Formula, Case, Theory, Remark, Initial-state ΔBE(O 1s) vs. the O mean in the defect-free film [eV], Initial-state O 1s core-level binding energy shift relative to the same atom in the defect-free structure [eV]
amorphous In-Ga-Zn oxide (In:Ga:Zn = 5:1:6), "O atom (bonded to 1 In and 2 Zn; 2.74 Å from the defect) at an O vacancy holding one H (charge +1; as H on metal; the missing O was bonded to 4 In; nearest metals In at 1.9 Å, In at 2.3 Å, In at 2.3 Å, In at 2.4 Å and In at 3.8 Å)", DFT-r2SCAN, "not checked against measurements; a learned potential made the glass; without the cell's charged background, about 0.2 eV higher per unit of positive charge; with the core hole its sign may differ", -0.27, 0.40
non-crystalline In–Ga–Zn oxide with [In]:[Ga]:[Zn] = 2:1:2, "O atom (bonded to 1 In, 1 Ga and 1 Zn; 3.26 Å from the defect) at an O vacancy holding one H (charge +1; as H on metal; the missing O was bonded to 2 In, 1 Ga and 1 Zn; nearest metals Zn at 1.9 Å, In at 2.2 Å, Ga at 2.4 Å, In at 2.6 Å and Zn at 3.1 Å)", DFT-r2SCAN, "not checked against measurements; a learned potential made the glass; without the cell's charged background, about 0.2 eV higher per unit of positive charge; with the core hole its sign may differ", 0.09, 0.06
a-InZnO (In:Zn = 1:3), "O atom (bonded to 4 Zn; 3.03 Å from the defect) at interstitial H (charge -1; as a hydroxyl; nearest metals Zn at 2.4 Å, In at 2.5 Å, Zn at 2.6 Å, In at 2.6 Å and Zn at 2.8 Å)", DFT-r2SCAN, "not checked against measurements; a learned potential made the glass; metals trap two of the electrons, and in HSE06 such forms are almost never as stable as charge +1; includes a lasting rearrangement of the glass; without the cell's charged background, about 0.2 eV higher per unit of positive charge; with the core hole its sign may differ", 0.22, 0.11
non-crystalline In–Ga–Zn oxide with [In]:[Ga]:[Zn] = 1:1:2, "O atom (bonded to 1 Ga and 3 Zn; 3.21 Å from the defect) at interstitial H (charge -1; as H on metal; nearest metals Zn at 1.5 Å, In at 2.0 Å, In at 3.3 Å, Zn at 3.6 Å and In at 3.7 Å)", DFT-r2SCAN, "not checked against measurements; a learned potential made the glass; usually not the lowest form at this charge; includes a lasting rearrangement of the glass; without the cell's charged background, about 0.2 eV higher per unit of positive charge; with the core hole its sign may differ", -0.13, -0.05
"a-InGaZnO4 (low density, 5.53 g/cc)", "O atom (bonded to 1 In and 2 Ga; 2.76 Å from the defect) (the higher in shift of 2 such) at an O vacancy holding one H (charge +1; as H on metal; the missing O was bonded to 2 In, 1 Ga and 1 Zn; nearest metals Ga at 1.7 Å, Zn at 2.0 Å, In at 2.6 Å, In at 2.9 Å and Ga at 3.2 Å)", DFT-r2SCAN, "not checked against measurements; a learned potential made the glass; without the cell's charged background, about 0.2 eV higher per unit of positive charge; with the core hole its sign may differ", 0.77, 0.28
amorphous In-Zn oxide (In:Zn = 1:1), "O atom (neighbours Zn at 1.97 Å (which has 3 O), In at 2.08 Å (5 O), In at 2.11 Å (5 O), Zn at 2.30 Å (5 O); 2.43 Å from the defect) at an O vacancy holding one H (charge +1; as H on metal; the missing O was bonded to 1 In and 3 Zn; nearest metals Zn at 1.9 Å, Zn at 2.0 Å, Zn at 2.1 Å, Zn at 2.7 Å and In at 3.0 Å)", DFT-r2SCAN, "not checked against measurements; a learned potential made the glass; includes a lasting rearrangement of the glass; without the cell's charged background, about 0.2 eV higher per unit of positive charge; with the core hole its sign may differ", 0.38, 0.31
amorphous In-Ga-Zn oxide (In:Ga:Zn = 1:3:2), "O atom (bonded to 1 In and 3 Zn; 2.67 Å from the defect) at interstitial H (charge -1; as H on metal; nearest metals Zn at 1.8 Å, In at 1.9 Å, Ga at 2.7 Å, In at 3.2 Å and Ga at 3.2 Å)", DFT-r2SCAN, "not checked against measurements; a learned potential made the glass; usually not the lowest form at this charge; without the cell's charged background, about 0.2 eV higher per unit of positive charge; with the core hole its sign may differ", -0.28, -0.01
non-crystalline In–Ga–Zn oxide with [In]:[Ga]:[Zn] = 4:1:1, "O atom (bonded to 4 In; 2.59 Å from the defect) at an O vacancy holding two H (charge 0; as two H on metals; the missing O was bonded to 3 In and 1 Ga; nearest metals In at 2.2 Å, In at 2.2 Å, In at 2.2 Å, Ga at 2.3 Å and In at 3.1 Å)", DFT-r2SCAN, not checked against measurements; a learned potential made the glass; with the core hole its sign may differ, -0.11, 0.17
non-crystalline In–Ga–Zn oxide with [In]:[Ga]:[Zn] = 4:2:3, "O atom (bonded to 3 In and 1 Zn; 3.32 Å from the defect) at an O vacancy (charge +2; the missing O was bonded to 3 In; nearest metals In at 2.3 Å, In at 2.4 Å, In at 2.7 Å, Ga at 3.0 Å and Zn at 3.1 Å)", DFT-r2SCAN, "not checked against measurements; a learned potential made the glass; includes a lasting rearrangement of the glass; without the cell's charged background, about 0.2 eV higher per unit of positive charge; with the core hole its sign may differ", 0.12, 0.28
non-crystalline In–Ga–Zn oxide with [In]:[Ga]:[Zn] = 2:2:1, "O atom (bonded to 3 In and 1 Ga; 2.49 Å from the defect) at interstitial H (charge -1; as a hydroxyl; nearest metals Ga at 2.4 Å, In at 2.6 Å, In at 2.7 Å, In at 3.2 Å and In at 3.2 Å)", DFT-r2SCAN, "not checked against measurements; a learned potential made the glass; metals trap two of the electrons, and in HSE06 such forms are almost never as stable as charge +1; includes a lasting rearrangement of the glass; without the cell's charged background, about 0.2 eV higher per unit of positive charge; with the core hole its sign may differ", -0.03, 0.13
a-GaZnO (Ga:Zn = 1:5), "O atom (bonded to 4 Zn; 3.34 Å from the defect) at an O vacancy holding one H (charge +1; as H on metal; the missing O was bonded to 4 Zn; nearest metals Zn at 1.8 Å, Zn at 1.9 Å, Zn at 1.9 Å, Zn at 2.7 Å and Ga at 3.8 Å)", DFT-r2SCAN, "not checked against measurements; a learned potential made the glass; without the cell's charged background, about 0.2 eV higher per unit of positive charge; with the core hole its sign may differ", 0.52, 0.12
non-crystalline In–Ga–Zn oxide with [In]:[Ga]:[Zn] = 1:1:4, "O atom (bonded to 1 Ga and 2 Zn; 3.31 Å from the defect) at interstitial H (charge -1; as H on metal; nearest metals Zn at 1.6 Å, Zn at 2.0 Å, Zn at 2.5 Å, Zn at 2.7 Å and Zn at 3.1 Å)", DFT-r2SCAN, "not checked against measurements; a learned potential made the glass; usually not the lowest form at this charge; without the cell's charged background, about 0.2 eV higher per unit of positive charge; with the core hole its sign may differ", -0.60, -0.01
a-InGaO (In:Ga = 1:5), "O atom (bonded to 1 In and 3 Ga; 2.55 Å from the defect) at interstitial H (charge -1; as a hydroxyl; nearest metals Ga at 2.3 Å, Ga at 2.4 Å, In at 2.6 Å, Ga at 2.8 Å and Ga at 3.0 Å)", DFT-r2SCAN, "not checked against measurements; a learned potential made the glass; metals trap two of the electrons, and in HSE06 such forms are almost never as stable as charge +1; without the cell's charged background, about 0.2 eV higher per unit of positive charge; with the core hole its sign may differ", -0.16, -0.51
amorphous form of In2O3, "O atom (bonded to 3 In; 2.83 Å from the defect) at interstitial H (charge +1; as a hydroxyl; nearest metals In at 2.6 Å, In at 2.6 Å, In at 2.6 Å, In at 3.1 Å and In at 3.5 Å)", DFT-r2SCAN, "not checked against measurements; a learned potential made the glass; without the cell's charged background, about 0.2 eV higher per unit of positive charge; with the core hole its sign may differ", -0.46, 0.10
non-crystalline In–Ga–Zn oxide with [In]:[Ga]:[Zn] = 2:1:1, "O atom (bonded to 2 In and 1 Ga; 3.45 Å from the defect) at an O vacancy holding two H (charge +2; as one H on metal and a hydroxyl; the missing O was bonded to 3 In; nearest metals In at 1.9 Å, In at 2.1 Å, In at 2.3 Å, In at 3.1 Å and Ga at 3.3 Å)", DFT-r2SCAN, "not checked against measurements; a learned potential made the glass; without the cell's charged background, about 0.2 eV higher per unit of positive charge; with the core hole its sign may differ", -0.26, 0.05
amorphous Ga-Zn oxide (Ga:Zn = 1:1), "O atom (bonded to 3 Ga; 3.15 Å from the defect) at an O vacancy (charge 0; the missing O was bonded to 2 Ga and 2 Zn; nearest metals Ga at 1.4 Å, Ga at 1.6 Å, Zn at 2.3 Å, Zn at 2.8 Å and Zn at 2.9 Å)", DFT-r2SCAN, not checked against measurements; a learned potential made the glass; with the core hole its sign may differ, -0.56, -0.12
non-crystalline In–Ga–Zn oxide with [In]:[Ga]:[Zn] = 1:3:6, "O atom (bonded to 1 In, 1 Ga and 1 Zn; 1.69 Å from the defect) at interstitial H (charge -1; as a hydroxyl; nearest metals Ga at 2.3 Å, Zn at 2.4 Å, Zn at 2.7 Å, Zn at 2.8 Å and In at 3.0 Å)", DFT-r2SCAN, "not checked against measurements; a learned potential made the glass; metals trap two of the electrons, and in HSE06 such forms are almost never as stable as charge +1; without the cell's charged background, about 0.2 eV higher per unit of positive charge; with the core hole its sign may differ", 0.21, 0.40
amorphous Ga2O3, "O atom (bonded to 3 Ga; 3.37 Å from the defect) at an O vacancy (charge +2; the missing O was bonded to 3 Ga; nearest metals Ga at 2.4 Å, Ga at 2.5 Å, Ga at 2.6 Å, Ga at 3.5 Å and Ga at 3.5 Å)", DFT-r2SCAN, "not checked against measurements; a learned potential made the glass; includes a lasting rearrangement of the glass; without the cell's charged background, about 0.2 eV higher per unit of positive charge; with the core hole its sign may differ", -0.36, -0.01
non-crystalline In–Ga–Zn oxide with [In]:[Ga]:[Zn] = 3:1:2, "O atom (bonded to 2 In and 1 Zn; 3.23 Å from the defect) at interstitial H (charge +1; as a hydroxyl; nearest metals Zn at 2.3 Å, Zn at 2.3 Å, Zn at 2.5 Å, In at 2.6 Å and In at 2.7 Å)", DFT-r2SCAN, "not checked against measurements; a learned potential made the glass; without the cell's charged background, about 0.2 eV higher per unit of positive charge; with the core hole its sign may differ", -0.34, -0.03
a-InGaO (In:Ga = 3:1), "O atom (bonded to 2 In and 2 Ga; 3.73 Å from the defect) at interstitial H (charge +1; as a hydroxyl; nearest metals Ga at 2.4 Å, In at 2.5 Å, Ga at 2.5 Å, In at 2.6 Å and In at 3.3 Å)", DFT-r2SCAN, "not checked against measurements; a learned potential made the glass; without the cell's charged background, about 0.2 eV higher per unit of positive charge; with the core hole its sign may differ", 0.12, 0.10
non-crystalline In–Ga–Zn oxide with [In]:[Ga]:[Zn] = 2:3:1, "O atom (bonded to 2 In, 1 Ga and 1 Zn; 3.69 Å from the defect) at an O vacancy holding one H (charge +1; as H on metal; the missing O was bonded to 2 In and 1 Ga; nearest metals Ga at 1.7 Å, In at 2.1 Å, In at 3.3 Å, In at 3.5 Å and Ga at 3.6 Å)", DFT-r2SCAN, "not checked against measurements; a learned potential made the glass; without the cell's charged background, about 0.2 eV higher per unit of positive charge; with the core hole its sign may differ", -0.02, 0.12
non-crystalline In–Ga–Zn oxide with [In]:[Ga]:[Zn] = 1:2:1, "O atom (bonded to 2 In and 1 Ga; 2.54 Å from the defect) at an O vacancy holding one H (charge -1; as H on metal; the missing O was bonded to 3 Ga; nearest metals Ga at 1.4 Å, Zn at 2.0 Å, Ga at 2.3 Å, Zn at 3.0 Å and Ga at 3.2 Å)", DFT-r2SCAN, "not checked against measurements; a learned potential made the glass; metals trap two of the electrons, and in HSE06 such forms are almost never as stable as charge +1; without the cell's charged background, about 0.2 eV higher per unit of positive charge; with the core hole its sign may differ", -0.13, 0.12
a-InGaO (In:Ga = 2:1), "O atom (bonded to 3 In; 3.00 Å from the defect) at an O vacancy (charge +2; the missing O was bonded to 2 In and 1 Ga; nearest metals Ga at 1.8 Å, In at 2.5 Å, In at 2.6 Å, In at 2.9 Å and In at 3.4 Å)", DFT-r2SCAN, "not checked against measurements; a learned potential made the glass; includes a lasting rearrangement of the glass; without the cell's charged background, about 0.2 eV higher per unit of positive charge; with the core hole its sign may differ", -0.51, 0.09
amorphous In-Ga-Zn oxide (In:Ga:Zn = 5:1:3), "O atom (bonded to 1 In, 1 Ga and 2 Zn; 3.18 Å from the defect) at an O vacancy holding one H (charge +1; as H on metal; the missing O was bonded to 3 In and 1 Ga; nearest metals Ga at 1.8 Å, In at 2.2 Å, In at 2.3 Å, In at 2.3 Å and In at 3.4 Å)", DFT-r2SCAN, "not checked against measurements; a learned potential made the glass; without the cell's charged background, about 0.2 eV higher per unit of positive charge; with the core hole its sign may differ", 0.46, 0.08
amorphous In-Ga-Zn oxide (In:Ga:Zn = 1:4:1), "O atom (bonded to 2 In and 2 Ga; 3.55 Å from the defect) at an O vacancy holding two H (charge +2; as one H on metal and a hydroxyl; the missing O was bonded to 3 Ga; nearest metals Ga at 1.8 Å, Ga at 2.4 Å, Ga at 2.8 Å, Ga at 2.9 Å and Ga at 3.1 Å)", DFT-r2SCAN, "not checked against measurements; a learned potential made the glass; without the cell's charged background, about 0.2 eV higher per unit of positive charge; with the core hole its sign may differ", 0.12, 0.25
amorphous In-Zn oxide (In:Zn = 2:1), "O atom (of a hydroxyl; neighbours In at 2.17 Å (which has 5 O), In at 2.19 Å (6 O); H at 0.991 Å; 0.99 Å from the defect) at interstitial H (charge +1; as a hydroxyl; nearest metals In at 2.4 Å, In at 2.7 Å, In at 2.8 Å, In at 2.9 Å and In at 3.3 Å)", DFT-r2SCAN, "not checked against measurements; a learned potential made the glass; without the cell's charged background, about 0.2 eV higher per unit of positive charge; with the core hole its sign may differ", 0.19, 0.85
non-crystalline In–Ga–Zn oxide with [In]:[Ga]:[Zn] = 3:1:1, "O atom (bonded to 2 In, 1 Ga and 1 Zn; 2.76 Å from the defect) at an O vacancy (charge +2; the missing O was bonded to 2 In and 2 Zn; nearest metals Zn at 2.2 Å, In at 2.4 Å, In at 2.5 Å, Zn at 2.7 Å and Ga at 3.4 Å)", DFT-r2SCAN, "not checked against measurements; a learned potential made the glass; without the cell's charged background, about 0.2 eV higher per unit of positive charge; with the core hole its sign may differ", 0.75, 0.32
non-crystalline In–Ga–Zn oxide with [In]:[Ga]:[Zn] = 10:1:1, "O atom (bonded to 2 In and 1 Zn; 2.80 Å from the defect) at an O vacancy holding one H (charge +1; as H on metal; the missing O was bonded to 3 In; nearest metals In at 2.1 Å, In at 2.3 Å, In at 2.4 Å, In at 2.9 Å and Zn at 3.2 Å)", DFT-r2SCAN, "not checked against measurements; a learned potential made the glass; without the cell's charged background, about 0.2 eV higher per unit of positive charge; with the core hole its sign may differ", -0.15, 0.18
a-InZnO (In:Zn = 5:1), "O atom (bonded to 3 In; 2.32 Å from the defect) at an O vacancy (charge +2; the missing O was bonded to 4 In; nearest metals In at 2.1 Å, In at 2.2 Å, In at 2.4 Å, In at 2.8 Å and In at 3.6 Å)", DFT-r2SCAN, "not checked against measurements; a learned potential made the glass; without the cell's charged background, about 0.2 eV higher per unit of positive charge; with the core hole its sign may differ", 0.02, -0.02
a-InGaO (In:Ga = 1:1), "O atom (bonded to 3 In and 1 Ga; 3.19 Å from the defect) at interstitial H (charge -1; as a hydroxyl; nearest metals Ga at 2.4 Å, In at 2.6 Å, In at 2.7 Å, Ga at 2.8 Å and Ga at 2.9 Å)", DFT-r2SCAN, "not checked against measurements; a learned potential made the glass; the structure isn't a minimum in HSE06; metals trap two of the electrons, and in HSE06 such forms are almost never as stable as charge +1; includes a lasting rearrangement of the glass; without the cell's charged background, about 0.2 eV higher per unit of positive charge; with the core hole its sign may differ", 0.19, 0.06